Calculated properties

Formula  Space group  System  Theory  Ionisation energy [eV]
LiBa3RuIrO9  P63mc, #186  (10-10)-oriented surface  DFT-r2SCAN  3.67